{"compound": "Sc4BS3", "space_group": "Cmmm", "system": "(201) surface", "method": "r²SCAN+rVV10", "E_surf [J/m^2]": 1.01}
{"compound": "monoclinic Sr2IrTaO6", "space_group": "C2/m", "system": "(001) face", "method": "r2SCAN meta-GGA", "E_surf [J/m^2]": 1.68}
{"compound": "orthorhombic Y3Ni", "space_group": "Pnma", "system": "(031) face", "method": "r2SCAN meta-GGA", "E_surf [J/m^2]": 1.08}
{"compound": "orthorhombic Ba3CuAu2", "space_group": "Pnma", "system": "(102) face", "method": "r²SCAN+rVV10", "E_surf [J/m^2]": 0.56}
{"compound": "cubic TmRh3B", "space_group": "Pm-3m", "system": "(111) face", "method": "r2SCAN meta-GGA", "E_surf [J/m^2]": 2.30}
{"compound": "tetragonal AgAlSiSe4", "space_group": "I-4", "system": "(301) face", "method": "r²SCAN+rVV10", "E_surf [J/m^2]": 0.61}
{"compound": "η-Ta2N3", "system": "(100) face", "method": "r2SCAN meta-GGA", "E_surf [J/m^2]": 1.77}
{"compound": "orthorhombic TaW", "space_group": "Cmmm", "system": "(001) face", "method": "r²SCAN+rVV10", "E_surf [J/m^2]": 3.44}
{"compound": "tetragonal HoAgTe2", "space_group": "P-421m", "system": "(101) face", "method": "r2SCAN meta-GGA", "E_surf [J/m^2]": 0.48}
{"compound": "tetragonal CuAuSn", "space_group": "I4/mmm", "system": "(110) face", "method": "r2SCAN meta-GGA", "E_surf [J/m^2]": 0.77}
{"compound": "orthorhombic TcCd11As24", "space_group": "C222", "system": "(001) face", "method": "r2SCAN meta-GGA", "E_surf [J/m^2]": 0.55}
{"compound": "Nb10Ge7", "space_group": "P-31m", "system": "(10-10) surface", "method": "r2SCAN meta-GGA", "E_surf [J/m^2]": 2.07}